Simulation summary

compound  case  theory  remark  adatom binding energy Eb, free-atom reference (positive = bound) [eV]
isolated Sb adatom on the 4H SiC(0001) surface in which each top Si atom carries a single H  no reaction with the surface  DFT-PBEsol  the same calculation in r2SCAN+rVV10 missed its lab check; rests on an intact structure that is metastable against reacting with the surface  0.07
isolated Cu adatom on clean m-WO3(001)  no reaction with the surface  DFT-PBEsol  the same calculation in r2SCAN+rVV10 missed its lab check  3.54
single adatom of Nb on a one-layer-thick MoSe2 sheet  no reaction with the surface  rev-vdW-DF2  the same calculation in r2SCAN+rVV10 missed its lab check; the program warned about an electronic state  2.45
a single Pt adatom on bare NiAl(110)  unreacted with the surface  RPBE  the same calculation in r2SCAN+rVV10 missed its lab check  4.73
one Nb atom on the otherwise adsorbate-free, distorted (100) surface of cubic TaN  no reaction with the surface  RPBE  the same calculation in r2SCAN+rVV10 missed its lab check; rests on an intact structure that is metastable against reacting with the surface; a soft, vacancy-free slab, unlike the real crystal  3.73
single adatom of Ni on a one-layer-thick MoTe2 sheet  no reaction with the surface  r2SCAN+rVV10  this method missed its lab check; an atom lies within the surface  3.94
single Sn adatom on H/Ru(0001) (θ_H = 1 ML in fcc hollows)  no reaction with the surface  DFT-PBEsol  the same calculation in r2SCAN+rVV10 missed its lab check; includes the adatoms' reaction with the surface's H; the program warned about an electronic state  3.78
isolated Fe atom adsorbed on the bare (10-10) facet of wurtzite ZnO  no reaction with the surface  r2SCAN+rVV10  this method missed its lab check  2.63
single Co adatom on bare hexagonal La2O3(0001)  no reaction with the surface  rev-vdW-DF2  the same calculation in r2SCAN+rVV10 missed its lab check  1.50
a single Sb adatom on bare ZrN(100)  unreacted with the surface  DFT-PBEsol  the same calculation in r2SCAN+rVV10 missed its lab check  3.51
single Pd adatom on β-Si3N4(10-10) with 4.5 NH2 and 4.5 NH per nm²  no reaction with the surface  r2SCAN+rVV10  this method missed its lab check; may include a change of the surface itself  1.88
isolated Zn adatom on an α-Al2O3(0001) slab hydroxylated to 15.3 bridging OH per nm²  no reaction with the surface  rev-vdW-DF2  the same calculation in r2SCAN+rVV10 missed its lab check  0.18
single palladium adatom supported on monolayer SnS2 in the 1T phase  no reaction with the surface  rev-vdW-DF2  the same calculation in r2SCAN+rVV10 missed its lab check  3.41
one Nb atom adsorbed on F-covered TiN(111) (1 ML F at the positions of the next N plane)  reacted surface configurations included  RPBE  the same calculation in r2SCAN+rVV10 missed its lab check; it reacts with the surface, and a lower structure may well be missing; an idealized termination  2.57
a single Co adatom on Si(100)-(2×1), with one OH and one H on each dimer, and every OH on the same side of the row  including any reaction with the surface  HSE06+D3(BJ)//r2SCAN+rVV10  the same calculation in r2SCAN+rVV10 missed its lab check; an atom lies within the surface; it reacts with the surface, and a lower structure may well be missing  2.28
single W atom adsorbed on graphene  no reaction with the surface  DFT-PBEsol  the same calculation in r2SCAN+rVV10 missed its lab check  1.03
single bismuth atom on the (111) face of aluminum  no reaction with the surface  DFT-PBEsol  the same calculation in r2SCAN+rVV10 missed its lab check  3.24
lone Mg ad-atom directly on MgO(100), with no layer in between  no reaction with the surface  DFT-PBEsol  the same calculation in r2SCAN+rVV10 missed its lab check  0.47